DFT results

[LAK on r2SCAN geometries] amorphous Ga-Zn oxide (Ga:Zn = 1:5), H atom (of a hydroxyl; nearest O at 0.970 and 2.14 Å; its O has Zn at 1.98 Å (which has 4 O), Ga at 2.04 Å (5 O)) at interstitial H (charge -1; as a hydroxyl; nearest metals Zn at 2.4 Å, Zn at 2.4 Å, Zn at 2.5 Å, Ga at 2.6 Å and Zn at 2.8 Å) (remark: such values missed their lab check, which had only other elements; a learned potential made the glass; metals trap two of the electrons, and in HSE06 such forms are almost never as stable as charge +1): ²H quadrupole coupling constant C_Q = 0.282 MHz, EFG asymmetry parameter η = 0.04
[HSE06 on r2SCAN geometries] amorphous In-Ga oxide (In:Ga = 2:1), H atom (neighbours Ga at 1.75 Å (which has 5 O), Ga at 1.79 Å (3 O); nearest O at 2.43 and 2.50 Å) at an O vacancy holding one H (charge -1; as H on metal; the missing O was bonded to 2 In and 1 Ga; nearest metals Ga at 1.5 Å, In at 2.0 Å, In at 2.6 Å, In at 3.2 Å and Ga at 3.2 Å) (remark: such values missed their lab check, which had only other elements; a learned potential made the glass; it may ionize in a larger cell; metals trap two of the electrons, and in HSE06 such forms are almost never as stable as charge +1): ²H quadrupole coupling constant C_Q = 0.068 MHz, EFG asymmetry parameter η = 0.18
[HSE06 on r2SCAN geometries] In-Ga-Zn oxide (amorphous, 1:1:2 metal atomic ratio), H atom (of a hydroxyl; nearest O at 0.995 and 1.73 Å; its O has Zn at 2.09 Å (which has 4 O), In at 2.16 Å (6 O), In at 2.32 Å (5 O)) at interstitial H (charge +1; as a hydroxyl; nearest metals Zn at 2.5 Å, Zn at 2.5 Å, In at 2.7 Å, In at 2.7 Å and In at 2.7 Å) (remark: such values missed their lab check, which had only other elements; a learned potential made the glass; includes a lasting rearrangement of the glass): ²H quadrupole coupling constant C_Q = 0.204 MHz, EFG asymmetry parameter η = 0.07
[r2SCAN meta-GGA] amorphous form of In2O3, H atom (neighbours In at 1.85 Å (which has 5 O), In at 2.02 Å (5 O); nearest O at 2.58 and 2.62 Å) at an O vacancy holding one H (charge +1; as H on metal; the missing O was bonded to 4 In; nearest metals In at 2.3 Å, In at 2.4 Å, In at 2.5 Å, In at 2.5 Å and In at 3.0 Å) (remark: such values missed their lab check, which had only other elements; a learned potential made the glass): ²H quadrupole coupling constant C_Q = 0.062 MHz, EFG asymmetry parameter η = 0.11
[LAK on r2SCAN geometries] In-Ga-Zn oxide (amorphous, 1:1:4 metal atomic ratio), H atom (neighbours Zn at 1.64 Å (which has 2 O), Zn at 1.71 Å (4 O); nearest O at 2.57 and 2.82 Å) at an O vacancy with one H 2.9 Å away (charge -1; as H on metal; the missing O was bonded to 4 Zn; the metals nearest to the vacant site are Zn at 1.1 Å, Zn at 1.6 Å, Zn at 2.2 Å, Zn at 3.2 Å and Zn at 3.3 Å) (remark: such values missed their lab check, which had only other elements; a learned potential made the glass; metals trap two of the electrons, and in HSE06 such forms are almost never as stable as charge +1; includes a lasting rearrangement of the glass): ²H quadrupole coupling constant C_Q = 0.067 MHz, EFG asymmetry parameter η = 0.38
[HSE06 on r2SCAN geometries] amorphous In-Ga-Zn oxide (In:Ga:Zn = 1:4:1), H atom (neighbours Ga at 1.58 Å (which has 3 O), Ga at 1.93 Å (4 O); nearest O at 2.52 and 2.67 Å) at an O vacancy holding one H (charge -1; as H on metal; the missing O was bonded to 1 In and 2 Ga; nearest metals Ga at 1.8 Å, Ga at 2.0 Å, In at 2.5 Å, Zn at 3.3 Å and Ga at 3.4 Å) (remark: such values missed their lab check, which had only other elements; a learned potential made the glass; it may ionize in a larger cell; metals trap two of the electrons, and in HSE06 such forms are almost never as stable as charge +1): ²H quadrupole coupling constant C_Q = 0.093 MHz, EFG asymmetry parameter η = 0.09
[HSE06 on r2SCAN geometries] a-InGaO (In:Ga = 1:2), H atom (neighbours In at 1.72 Å (which has 3 O), In at 2.25 Å (5 O); nearest O at 2.40 and 2.46 Å) at interstitial H (charge -1; as H on metal; nearest metals In at 1.7 Å, In at 2.3 Å, Ga at 3.0 Å, In at 3.1 Å and Ga at 3.1 Å) (remark: such values missed their lab check, which had only other elements; a learned potential made the glass; usually not the lowest form at this charge): ²H quadrupole coupling constant C_Q = 0.062 MHz, EFG asymmetry parameter η = 0.28
[LAK on r2SCAN geometries] In-Ga-Zn oxide (amorphous, 1:2:1 metal atomic ratio), H atom (of a hydroxyl; nearest O at 0.972 and 2.23 Å; its O has Ga at 1.88 Å (which has 4 O), Ga at 2.04 Å (3 O)) at interstitial H (charge -1; as a hydroxyl; nearest metals Ga at 2.4 Å, Ga at 2.5 Å, In at 3.1 Å, Ga at 3.3 Å and Ga at 3.3 Å) (remark: such values missed their lab check, which had only other elements; a learned potential made the glass; metals trap two of the electrons, and in HSE06 such forms are almost never as stable as charge +1; includes a lasting rearrangement of the glass): ²H quadrupole coupling constant C_Q = 0.282 MHz, EFG asymmetry parameter η = 0.04
[LAK on r2SCAN geometries] amorphous In-Ga-Zn oxide (In:Ga:Zn = 3:2:1), H atom (neighbours In at 1.91 Å (which has 5 O), In at 2.01 Å (5 O), In at 2.43 Å (6 O); nearest O at 2.50 and 2.55 Å; H at 2.17 Å) at an O vacancy holding two H (charge 0; as two H on metals; the missing O was bonded to 2 In and 1 Ga; nearest metals Ga at 2.0 Å, In at 2.0 Å, In at 2.2 Å, Ga at 3.2 Å and Ga at 3.4 Å) (remark: such values missed their lab check, which had only other elements; a learned potential made the glass): ²H quadrupole coupling constant C_Q = 0.049 MHz, EFG asymmetry parameter η = 0.28
[HSE06 on r2SCAN geometries] In-Ga-Zn oxide (amorphous, 2:1:1 metal atomic ratio), H atom (of a hydroxyl; nearest O at 0.983 and 2.06 Å; its O has Zn at 2.00 Å (which has 4 O), In at 2.26 Å (5 O), In at 2.40 Å (5 O)) at interstitial H (charge +1; as a hydroxyl; nearest metals Zn at 2.6 Å, In at 2.7 Å, In at 3.0 Å, In at 3.0 Å and In at 3.0 Å) (remark: such values missed their lab check, which had only other elements; a learned potential made the glass; includes a lasting rearrangement of the glass): ²H quadrupole coupling constant C_Q = 0.245 MHz, EFG asymmetry parameter η = 0.05
[r2SCAN meta-GGA] a-GaZnO (Ga:Zn = 2:1), H atom (of a hydroxyl; nearest O at 1.015 and 1.61 Å; its O has Ga at 1.88 Å (which has 4 O), Ga at 1.88 Å (4 O)) at interstitial H (charge +1; as a hydroxyl; nearest metals Ga at 2.4 Å, Ga at 2.6 Å, Zn at 2.6 Å, Ga at 2.6 Å and Zn at 3.2 Å) (remark: such values missed their lab check, which had only other elements; a learned potential made the glass): ²H quadrupole coupling constant C_Q = 0.162 MHz, EFG asymmetry parameter η = 0.12
[LAK on r2SCAN geometries] a-GaZnO (Ga:Zn = 5:1), H atom (neighbours Ga at 1.69 Å (which has 4 O), Zn at 1.74 Å (4 O); nearest O at 2.44 and 2.53 Å) at an O vacancy holding two H (charge 0; as two H on metals; the missing O was bonded to 3 Ga; nearest metals Ga at 1.8 Å, Ga at 2.1 Å, Ga at 2.2 Å, Ga at 3.1 Å and Zn at 3.4 Å) (remark: such values missed their lab check, which had only other elements; a learned potential made the glass): ²H quadrupole coupling constant C_Q = 0.048 MHz, EFG asymmetry parameter η = 0.81